Simulation summary

bare Ag(111) surface, surface Ag atom (bonded to 9 Ag, and to Ti of the adsorbate; level with the adsorbate-free surface's top heavy atom; one of 2 alike) beside the adsorbed product of the step TiCl4 → TiCl3* + Cl*, adsorbate coverage of 0.87 per nm² by PBEsol ΔSCF on r2SCAN+rVV10 geometries (remark: its lab check passed, but had no case like this; the product may have lower forms) => Ag 3d5/2 BE (vs. E_F, one-point calibration to experiment) 368.19 eV, Ag 3d5/2 relative binding energy (substrate line set to zero) -0.12 eV